ordered In1.5Ga0.5O3 (R3, no. 146), neutral In on the Ga site, 40-atom cell, from the pure elements by SevenNet-l3i5 (machine-learned potential) => formation energy 0.70 eV
CuO (P42/mmc), (101) surface, 10.2 Å film by DFT (PBE) => WF 5.41 eV; vs measured: CuO (tenorite, C2/c): work function 5.3 eV
BaSeS (Cc, no. 9) by DFT (PBE) => Hill-averaged shear modulus GH 12.30 GPa, Young's modulus (Voigt–Reuss–Hill average) 32.74 GPa, highest phonon frequency at q = 0 for the cell used in the calculation 331.5 cm⁻¹, enthalpy of mixing ΔH_mix from the C2/c end members BaS2 and BaSe2 19.66 meV/atom, νH 0.332, longitudinal acoustic velocity (polycrystalline average) 3.370 km s⁻¹
FeB (001) surface (Cmcm, no. 63), 8.9 Å film by DFT (r2SCAN) (remark: doubtful: it includes the strain energy of another functional's geometry) => surface formation energy 3.08 J/m2
ordered Ba0.2Sr0.8 (0001) surface (R-3m, no. 166), 17.2 Å film by DFT (PBEsol) => WF 2.56 eV
ordered Sn0.25Si0.25Ge0.5 (Imm2, no. 44) by DFT (PBE) => mean atomic volume 25.8 Å³/atom
beta-GaS (P63/mmc), sheet, 1 layer by r²SCAN+D3(BJ) (remark: doubtful: it includes the strain energy of another functional's geometry) => enthalpy of formation -0.79 eV/atom
TiPtSe2Te2 (Cm, no. 8), atomically thin sheet, 2 layers by rev-vdW-DF2 => DOS near EF (about ±0.2 eV) 0.203 states/eV per atom
Mo3Sn, (0001) surface slab, about 9 Å thick, with Si for the outermost Sn by DFT (LDA) => WF 4.99 eV
ordered Mg0.5Zn0.5O (110) surface (P4/mmm, no. 123), 6.4 Å film by DFT (PBE) => calculated band gap 1.15 eV; vs measured: Mg0.5Zn0.5O (alloy): band gap 4.5 eV (film, metastable solid solution)
La2CoIn8 (P4/mmm, no. 123) by SCAN => DOS near EF (about ±0.4 eV) 0.441 states/eV per atom
GaB2N3 (100) surface (Imm2, no. 44), 8.2 Å film by DFT (PBEsol) => calculated band gap 2.15 eV